rhombohedral In3AlP3Sb in R3m, on the lattice of In3AlAs3Sb
functional: PBEsol
lowest optical phonon at the zone centre (negative if imaginary): 36.14 cm⁻¹

tetragonal NaAlPo2 in I4/mcm
functional: r2SCAN+D3(BJ)-ATM
remark: doubtful
hole mass (harmonic mean over directions): 0.420 m_e

cubic Sn3P4 (tin phosphide) in P-43m
functional: PBEsol
bulk modulus: 43 GPa

cubic intermetallic YMgAl4 in F-43m
functional: PBEsol
lowest optical phonon at the zone centre (negative if imaginary): 158.7 cm⁻¹
electrons' mean free path at 300 K: 3.520 nm